Ta2Mo3Ni (R-3m) | GGA-PBEsol | elastic constant C33: 404.7 GPa | elastic constant C44: 62.38 GPa | Drude plasma energy (mean over directions): 3.884 eV | Drude plasma energy (in the basal plane): 4.044 eV | Drude plasma energy (along c): 3.543 eV | resistivity times mean free path, ρλ (mean over directions): 9.444 10⁻¹⁶ Ω m²
Rb2PBr5 (I4mm, no. 107) | GGA-PBEsol | elastic constant C33: 18.23 GPa | elastic constant C44: 8.23 GPa | Poisson's ratio (Hill average): 0.260 | longitudinal speed of sound in a polycrystal: 2.371 km/s | transverse speed of sound in a polycrystal: 1.350 km/s | elastic Debye temperature: 137.3 K
ordered ZnS0.25Te0.75 (I-42m, no. 121) | GGA-PBEsol | elastic constant C33: 77.82 GPa | elastic constant C44: 35.46 GPa | Poisson's ratio (Hill average): 0.297 | longitudinal speed of sound in a polycrystal: 4.061 km/s | transverse speed of sound in a polycrystal: 2.182 km/s | elastic Debye temperature: 246.5 K
Mg2LaCuP3 (P63/mmc) | GGA-PBEsol | elastic constant C33: 117.8 GPa | elastic constant C44: 9.94 GPa | Poisson's ratio (Hill average): 0.371 | longitudinal speed of sound in a polycrystal: 5.048 km/s | transverse speed of sound in a polycrystal: 2.286 km/s | elastic Debye temperature: 275.2 K